Crystal & Space group & System & Theory & Remark & Result \\
\hline
Zn2BeO3 & Imm2, #44 & Be_i, at the chemical potential limit most favorable to the defect & r²SCAN with HSE06 band edges & further charges may be stable & defect formation enthalpy with the Fermi energy at midgap 0.80 eV \\
NaBa2Cu3S5 & C2/m & on the r2SCAN structure & G0W0 from HSE06 & - & calculated bandgap 2.30 eV \\